DFT results

PBEsol gives the band of the Si-H stretch of SiH2 bonded to Cl and Ge (2 modes per cell) at the reacting site after the step SiH2Cl2(g) → SiH2Cl* + Cl* (at neighbouring atoms of two dimers in one row (bare Ge and bare Ge)) on otherwise hydrogen-saturated 2×1 silicon (001) surface (2.4 nm² per periodic cell) (remark: the product may have lower forms) an average length of the bonds undergoing the stretching vibration of 1.499 angstrom.
rev-vdW-DF2 predicts that the band of the C-C stretch of CH3 bonded to C (mixed with the rock of CH3 bonded to C; the lower in wavenumber of 2 such; one mode per cell) at the reacting site after the step Hf(NEtMe)4 → Hf(NEtMe)3* + NEtMe* on β-Si₃N₄(0001) with no adsorbed species (1.5 nm² per periodic cell) (remark: the product may have lower forms) has an average length of the bonds undergoing the stretching vibration of 1.531 angstrom.